We ran DFT-r2SCAN on Y₅Pd₄Cu [P4/mmm, no. 123] and found that its lightness (L*) is 75, its a* (CIELAB colour) is 6, its b* is 18 and its chroma (C*_ab) is 19. When FeNiRuGe [F4̄3m, no. 216] is calculated with r2SCAN + SOC, the Fe orbital magnetic moment (spin quantization axis along a) is 0.046 μ_B and the Ni orbital magnetic moment (spin quantization axis along a) is 0.020 μ_B. We ran r2SCAN shifted to the HSE06 gap on Ba₄PtO₆ [R3̄c, no. 167] and found that its energy at which direct absorption first reaches 1 per micrometre is 3.69 eV, its calculated excess of the optical onset over the energy gap is 0.30 eV, its energy at which direct absorption first reaches 10 per micrometre is 4.76 eV, its α_dir(589 nm) is 0.00 per μm and its ideal solar cell efficiency for a 0.5 μm thick absorber with direct absorption only is 0.6 %. When Ca₂Pd₃AuAs₄ [P4̄m2, no. 115] is calculated with DFT-r2SCAN, the electronic density of states N(E_F) with SO coupling is 0.28 per eV per atom. We ran r2SCAN+rVV10 on Te₆O₁₁Cl₂ [Cmcm, no. 63] and found that its effective mass of holes in the b direction is 1.8 m₀, its c-axis hole mass m_h,c is 2.6 m₀ and its hole effective mass along [100] is 17 m₀. We ran r2SCAN+rVV10 shifted to the HSE06 gap on C₁₇H₁₁BCl₂F₂N₂O₂ [P1̄, no. 2] and found that its refractive index at 589 nm at 50° to the c axis is 1.64, its n(589 nm) at 45° from the a axis is 2.24 and its principal refractive index at 589 nm (44° from b) is 3.60. We ran r2SCAN+U on Na₃Cr₃GeO₈ [R3̄m, no. 166] and found that its E above hull is 0.0 meV atom⁻¹ and its theoretical density is 4.36 g/cm3. We ran DFT-r2SCAN on LaCoGa [C2/m, no. 12] and found that its second-order elastic constant C11 is 104 GPa, its second-order elastic constant C12 is 53.9 GPa, its second-order elastic constant C13 is 30.1 GPa, its second-order elastic constant C22 is 138 GPa, its second-order elastic constant C23 is 40.0 GPa and its second-order elastic constant C33 is 111 GPa. We ran DFT-HSE06 on BaZnCrF₇ [P2₁/c, no. 14] and found that its calculated E_gap is 5.79 eV. When TaW₃ [Cm, no. 8] is calculated with DFT-r2SCAN, the electronic density of states N(E_F) with SO coupling is 0.32 per eV per atom and the cohesive energy E_c including the spin-orbit interaction is 7.66 eV/atom. When Mg₄In₅ [I4/mmm, no. 139] is calculated with DFT-r2SCAN, the real part of the dielectric constant at a wavelength of 633 nm is -39 and the optical dielectric constant (imaginary part, 633 nm) is 16. When C18H14N4O6Zn [P-1] is calculated with r2SCAN+rVV10 shifted to the HSE06 gap, the n(589 nm) at 26° from the a axis is 1.64, the refractive index at 589 nm at 25° to the c axis is 2.14 and the principal refractive index at 589 nm (56° from b) is 3.37. We ran r2SCAN+U shifted to the HSE06 gap on Rb₂FeCrF₆ [I4/mmm, no. 139] and found that its refractive index in the long-wavelength limit is 1.51, its ε_inf is 2.28, its real part of the complex refractive index at 589 nm is 1.52, its static electronic birefringence is 0.018, its Δn(589 nm) is 0.022 and its V_d is 72. We ran DFT-r2SCAN on Sr2MnZrS5 [Cmc21] and found that its K/μ is 1.69, its compressional wave velocity is 4.55 km s⁻¹, its shear wave velocity is 2.62 km s⁻¹, its average sound speed v_avg is 2.91 km s⁻¹, its Debye temperature θ_D is 303 K and its minimum lattice thermal conductivity is 0.67 W/m·K. When CrSnAsO₆ [P4₂nm, no. 102] is calculated with r2SCAN+U shifted to the HSE06 gap, the ordinary-ray index of refraction at a wavelength of 589 nm is 2.03 and the index of refraction along c at a wavelength of 589 nm is 2.15. We ran DFT-r2SCAN on YSc₂Pd₄Ga [R3̄m, no. 166] and found that its minimum Pd–Ga interatomic distance is 2.54 Å, its minimum Sc–Pd interatomic distance is 2.71 Å and its minimum Y–Pd interatomic distance is 3.01 Å. We ran r2SCAN+rVV10 on RbSrSbS₄ [P2₁/m, no. 11] and found that its mean Bader charge on rubidium atoms is 0.85 e, its mean Bader charge on strontium atoms is 1.57 e, its mean Bader charge on antimony atoms is 1.63 e and its mean Bader charge on sulfur atoms is -1.01 e. When Mg₁₄CoGa [Amm2, no. 38] is calculated with DFT-r2SCAN, the D(E_F) is 0.36 per eV per atom. We ran r2SCAN+rVV10 on EuTh₄As₅ [C2/m, no. 12] and found that its electronic density of states N(E_F) with SO coupling is 0.55 per eV per atom. We ran DFT-r2SCAN on Na₂PtS₃ [C2/m, no. 12] and found that its m_e* is 0.98 m₀. When MnTiV₄O₁₂ [C2, no. 5] is calculated with r2SCAN+U, the mean Mn Bader volume is 10.8 Å^3, the mean Ti Bader volume is 6.8 Å^3, the mean V Bader volume is 7.7 Å^3 and the mean O Bader volume is 16.1 Å^3. We ran DFT-r2SCAN on Sr3Pt2Sn7 [Cmmm] and found that its 5d orbital population per Pt atom (occupied states) is 9.1, its occupied Pt 5d band center relative to the Fermi level is -3.62 eV, its 5s orbital population per Sn atom (occupied states) is 1.6, its occupied Sn 5s band center relative to the Fermi level is -7.26 eV, its 5p orbital population per Sn atom (occupied states) is 2.9 and its occupied Sn 5p band center relative to the Fermi level is -2.74 eV. When La₇SiBi₂N₂ [I4/mmm, no. 139] is calculated with r2SCAN+rVV10, the Fermi-level DOS projected onto La 5d orbitals (per eV per La atom) is 1.01, the Fermi-level DOS projected onto La 4f orbitals (per eV per La atom) is 0.13, the Fermi-level DOS projected onto Si 3p orbitals (per eV per Si atom) is 0.22, the Fermi-level DOS projected onto Bi 6s orbitals (per eV per Bi atom) is 0.006, the Fermi-level DOS projected onto Bi 6p orbitals (per eV per Bi atom) is 0.12 and the Fermi-level DOS projected onto N 2p orbitals (per eV per N atom) is 0.063. We ran DFT-r2SCAN on ScSeS [P2₁, no. 4] and found that its D(E_F) is 0.063 per eV per atom.